First-principles data

tetragonal scheelite BiVO4 (I41/a), (001) surface, 11.6 Å film | r2SCAN meta-GGA | surface energy σ: 0.5 J/m²
PbSnTe2 (R-3m, no. 166), neutral Te-on-Pb antisite defect, 28-atom cell, from the pure elements | PET-OMat-S (machine-learned potential) | E_form: 1.5 eV